Simulation summary

According to LAK with a full core hole on r²SCAN geometries, an O atom (neighbours Zn at 2.01 Å (which has 4 O), Zn at 2.03 Å (4 O), Zn at 2.03 Å (4 O), In at 2.06 Å (5 O)) in amorphous InGaZnO₄ cooled from the melt at 270 K/ps (pristine structure from quench run 5, 1 eV line broadening, absolute energy scale set by the measured peak of ZnO) (remark: not checked against measurements; a learned potential made the glass) has a peak cross-section of the O K-edge absorption (1st of 4 peaks) of 0.86 Mb, a peak cross-section of the O K-edge absorption (2nd of 4 peaks) of 0.84 Mb, a peak cross-section of the O K-edge absorption (3rd of 4 peaks) of 0.80 Mb and a peak cross-section of the O K-edge absorption (4th of 4 peaks) of 0.39 Mb.